With HSEsol, we obtain for Al2NP in P3m1 (at 6 GPa) a computed smallest direct gap of 0.183 eV.

With GW (G₀W₀@PBE), we obtain for cubic BAs in F-43m, cubic a computed smallest direct gap of 4.109 eV. When it is measured, the smallest direct gap is 4.12 eV (298 K, ellipsometry).

Calculations on GaAlPSb in R3m with GW (G₀W₀@PBE) yield a computed smallest direct gap of 0.952 eV.

Calculations on tetragonal BiOI in P4/nmm, tetragonal with GW (G₀W₀@PBEsol) yield a computed smallest direct gap of 2.700 eV. Experimentally, it has a smallest direct gap of 1.94 eV (298 K, optical absorption).

With HSE06 hybrid DFT, we obtain for Ti$_{2}$ZrPb$_{3}$O$_{9}$ in Pmm2, orthorhombic a computed smallest direct gap of 3.614 eV.

Calculations on Ag3Cu3N2 in P-4m2 with HSE06+D3(BJ) yield a computed smallest direct gap of 1.371 eV.

With LAK, we obtain for PtSnS$_{2}$Se$_{2}$ in P3m1, trigonal a computed smallest direct gap of 1.522 eV.

Calculations on chalcopyrite AlCuSe$_{2}$ with r2SCAN meta-GGA yield a computed smallest direct gap of 1.506 eV. In the lab, it shows a band gap of 2.7 eV (chalcopyrite, 298 K).